{"formula": "Au₂NSr₄(100) surface", "sg": "#139", "case": "7.6 Å film", "xc": "HSE06", "remark": "doubtful: it includes the strain energy of another functional's geometry", "surface energy γ [J m⁻²]": 0.5}
{"formula": "ZrCoGe", "sg": "Pnma", "case": "(010) surface, 5.8 Å film", "xc": "PBEsol", "vacuum work function [eV]": 4.3}
{"formula": "ilmenite-type ZnSiO3", "sg": "R-3", "case": "Ni substituting for Si, 1 in 14", "xc": "HSEsol", "computed HOMO-LUMO energy gap ΔE_HL [eV]": 3.412}
{"formula": "ZnInPS", "sg": "R3m", "case": "Cd substituting for Zn, 1 in 7", "xc": "HSE06", "computed largest E_g near the Fermi energy [eV]": 1.690, "computed HOMO-LUMO energy gap ΔE_HL [eV]": 1.690}
{"formula": "CoGeNb(010) surface", "sg": "#62", "case": "7.4 Å film", "xc": "r2SCAN", "vacuum work function [eV]": 4.6}
{"formula": "GeIn₂MnO₆", "sg": "#146", "case": "Ga substituting for Mn (GaMn), 1 in 4", "xc": "HSE06", "remark": "doubtful: it includes the strain energy of another functional's geometry", "ΔE_sub [eV]": 1.8}
{"formula": "Ge₂PdRuSr(100) surface", "sg": "#119", "case": "8.4 Å film", "xc": "r2SCAN+SOC", "DOS within ~0.2 eV of E_F [states/eV per atom]": 0.421}
{"formula": "GeNi₃Ta₂(10-10) surface", "sg": "#194", "case": "4.2 Å film", "xc": "PBEsol", "vacuum work function [eV]": 4.3}